DFT results

trigonal BaPBiO6 (space group P312) | PET-MAD-S 1.6+D3(BJ) (machine-learned potential) | elastic stiffness constant C44: 36.49 GPa | isotropic Poisson ratio (VRH): 0.323 | polycrystalline longitudinal elastic wave velocity vl: 5.148 km/s | vt (polycrystal): 2.632 km/s | Debye temperature (elastic): 360.0 K
cubic titanium disulphide (space group Fd-3m) | CHGNet 0.3.0 (machine-learned potential) (remark: without LO-TO splitting) | maximum zone-center phonon frequency (no LO-TO splitting): 333 cm⁻¹
monoclinic BiAgBaSe3 (space group P21/m) | MS2 | computed smallest direct gap: 1.038 eV
monoclinic BiZn3ClI2 (space group Pm) | r2SCAN meta-GGA | theoretical density: 4.996 g/cm³ | mean nearest-neighbor separation: 2.577 Å | lattice parameter along the a axis: 7.082 Å | lattice constant b: 4.447 Å | lattice parameter c: 7.332 Å | conventional unit cell angle β: 91.88 °